Computed values

We ran PBEsol on HSE06 geometries on a substitutional nitrogen atom neighboring a substitutional nitrogen atom in cubic diamond (carbon) (charge +1, spin 1/2, about D3d symmetry, nucleus: C with 1 N at 1.48 Å and 3 C at 1.53 to 1.55 Å, 1.48 Å from the atom with the most spin, mean of 6 alike) and found that its ¹³C Fermi contact term a is -9.20 MHz, its ¹³C anisotropic hyperfine parameter b (A∥ = a + 2b) is 1.43 MHz and its spin-up minus spin-down electron count in the atom's Voronoi cell is 0.001 electrons.
When a beryllium-on-silicon substitution neighboring a nitrogen-on-carbon substitution in 4H-silicon carbide (4H polytype, charge 0, spin 1/2, on the hexagonal site of C and the hexagonal site of Si, about Cs symmetry, nucleus: C with 3 Si at 1.86 Å, with the most spin) is calculated with HSE, the ¹³C Fermi contact term a is 62.3 MHz, the ¹³C anisotropic hyperfine parameter b (A∥ = a + 2b) is 47.9 MHz, the spin-up minus spin-down electron count in the atom's Voronoi cell is 0.519 electrons, the site-projected net spin of s character (PAW sphere) is 0.018 electrons and the integrated p spin density inside the atomic PAW sphere is 0.271 electrons.